Computed values

Within GW (G0W0@PBE), wurtzite AlAs (space group P63mc) (-3% biaxial strain in the (10-10) plane) is found to have a calculated E_gap of 1.94 eV. Experiment gives unstrained AlAs (phase not stated) a band gap of 2.24 eV (4 K).